Crystal & Space group & Case & Theory & Remark & Result \\
\hline
InAlMo2O8 & P-3m1 & +1% biaxial strain in the (0001) plane & r2SCAN & without LO-TO splitting & maximum zone-center phonon frequency (no LO-TO splitting) 993 1/cm \\
Ti2AlN & P63/mmc & - & r2SCAN+rVV10 & - & average DOS within approximately ±0.2 eV of the Fermi level 0.442 states/eV per atom \\